DFT results

We ran DFT-r2SCAN on the (010) surface of PrCrB4 [Pbam] (ending in 2 B over Pr) (remark: 4f moments left out) and found that its sphere-integrated magnetisation of the outermost chromium atoms is 1.65 Bohr magnetons.
When Co<sub>3</sub>Ga<sub>2</sub>Ge (130) [Cmmm] (terminated by a half layer of Ga<sub>2</sub>Ge over 3 Co) is calculated with DFT-r2SCAN, the sphere-integrated magnetisation of the outermost cobalt atoms is 1.00 Bohr magnetons.
We ran r2SCAN+rVV10 on the (10-1) surface of CrTi2S6 [C2/m] (ending in S over S, Ti and S) and found that its sphere-integrated magnetisation of the outermost chromium atoms is 2.52 Bohr magnetons.
We ran DFT-r2SCAN on CePdGa<sub>6</sub> (001) [P4/mmm] (terminated by a half layer of Ce over Ga) and found that its sphere-integrated magnetisation of the outermost cerium atoms is 0.98 Bohr magnetons.